## interstitial H near the interface of orthorhombic Hf0.5Zr0.5O2(100) on amorphous SiO2, 2.7 Å into the amorphous SiO2 from interface 2, bonded to 1 O at charge +1, bonded to 1 Si + 1 Zr at charge -1
HISS results
remark: one site in one model; its depth differs with its charge; the same calculation in HSE06 missed its lab check
position of the +1/-1 level above the valence-band top of orthorhombic Hf₀.₅Zr₀.₅O₂: 5.11 eV